First-principles data

Zn3Al in Cmmm was studied in r²SCAN (remark: without LO-TO splitting), where its top zone-centre optical mode equals 281 cm⁻¹.
Within vdW-DF, Ca4AsS2Cl in I4/mmm is found to have a mean atomic volume of 25.7 A^3/atom.
NaSbSe$_2$ in #166 was studied in HSE06, where its frequency of the lowest Γ-point optical mode (negative values denote imaginary frequencies) equals 34.58 cm⁻¹.
Within optB88-vdW, TiMo$_2$Ru in #71 is found to have a mean atomic volume of 15.2 A^3/atom.
Within PET-OMat-S (machine-learned potential), TiMoGeSi$_3$ in #5 is found to have an E$_{form}$ of -0.44 eV per atom.
Within r²SCAN+rVV10, Ba$_2$SrSiCl$_2$ in #71 is found to have an E$_{form}$ of -1.71 eV per atom.
SrMg2Rh in R3m was studied in SevenNet-l3i5 (machine-learned potential), where its mean atomic volume equals 26.7 A^3/atom.
Ag$_3$BiSe$_4$ in #215 was studied in PET-OMAD-S (machine-learned potential), where its Hill-averaged shear modulus G$_H$ equals 7.16 GPa, its VRH-averaged elastic modulus E equals 20.54 GPa, its single-crystal elastic constant C11 equals 58.40 GPa, its single-crystal elastic constant C12 equals 49.69 GPa, its single-crystal elastic constant C44 equals 9.99 GPa and its polycrystalline Poisson's ratio ν (Hill average) equals 0.435.
Ag$_3$Tl$_2$BiO$_6$ in #12 (+1.6% biaxial strain in the (100) plane, other dimensions held) was studied in HSE06, where its frequency of the lowest Γ-point optical mode (negative values denote imaginary frequencies) equals 29.53 cm⁻¹.
Within LAK, Pb$_5$S$_2$Se$_2$Te in #160 (remark: doubtful: it includes the strain energy of another functional's geometry) is found to have an E$_{form}$ of -0.67 eV per atom.
BSi$_2$P in #122 was studied in TPSSh, where its mean atomic volume equals 15.1 A^3/atom.
Within GGA-PBEsol, K$_2$YBiTe$_4$ in #10 is found to have a theoretical E$_g$ of 1.52 eV.
Within HSE06, AgAs$_3$ in #166 is found to have a N(E) within ~0.2 eV of E$_F$ of 0.423 states/eV per atom and an avg. Fermi velocity v$_F$ of 9.684 10⁵ m/s.
Fe$_5$SiAs in #123 (-2% biaxial strain in the (001) plane) was studied in GGA-PBEsol, where its mean atomic volume equals 11.9 A^3/atom.
Within MACE-MPA-0 (machine-learned potential), LaPt2Zn2 in P4/mmm is found to have a Hill-averaged shear modulus G$_H$ of 29.35 GPa, a VRH-averaged elastic modulus E of 79.94 GPa, a single-crystal elastic constant C11 of 136.4 GPa, a single-crystal elastic constant C12 of 46.51 GPa, a single-crystal elastic constant C13 of 87.22 GPa and a single-crystal elastic constant C33 of 199.3 GPa.
Within r²SCAN, Y$_3$NiAl$_5$ in #189 is found to have a theoretical density of 4.240 g cm⁻³, an average nearest-neighbor distance ⟨d$_{NN}$⟩ of 2.736 Å, a length of lattice vector a of 6.956 Å, a lattice parameter c of 4.302 Å and an average Y-site bond length (first coordination sphere) of 2.804 Å.
TiNb$_3$Mo$_2$C$_3$ in #156 was studied in LDA, where its N(E) within ~0.2 eV of E$_F$ equals 0.539 states/eV per atom.
Within MACE-MPA-0 (machine-learned potential), Nb4Cr in R-3m is found to have a frequency of the lowest Γ-point optical mode (negative values denote imaginary frequencies) of 149.4 cm⁻¹.
Within GGA-PBEsol, InSnI$_3$ in #12 is found to have a mean atomic volume of 39.0 A^3/atom.
Within r²SCAN, SnPbSi in #44 (on the lattice of SnGeSi) is found to have a N(E) within ~0.2 eV of E$_F$ of 0.144 states/eV per atom.
Within PET-OMat-S (machine-learned potential), Cd$_3$Zn$_4$S$_7$ in #160 is found to have a single-crystal elastic constant C44 of 21.06 GPa, a polycrystalline Poisson's ratio ν (Hill average) of 0.320, a longitudinal sound velocity v$_l$ (polycrystalline) of 4.637 km s⁻¹, a polycrystalline shear wave velocity of 2.385 km s⁻¹ and a Debye temperature from elastic constants of 281.0 K.
IrPt2Fe in Pmmm was studied in MN15-L (remark: not the ground state), where its N(E) within ~0.2 eV of E$_F$ equals 0.853 states/eV per atom, its avg. Fermi velocity v$_F$ equals 3.510 10⁵ m/s, its spin polarization around the Fermi energy equals -10.47 % and its maximum site-projected spin moment equals 3.483 Bohr magnetons.
ZnHfSiO$_5$ in #15 was studied in r²SCAN+D3(BJ)-ATM (remark: doubtful: it includes the strain energy of another functional's geometry), where its E$_{form}$ equals -2.93 eV per atom.
Zr$_2$Pt$_2$GaAl in #187 was studied in MACE-MPA-0 (machine-learned potential), where its frequency of the lowest Γ-point optical mode (negative values denote imaginary frequencies) equals -46.43 cm⁻¹.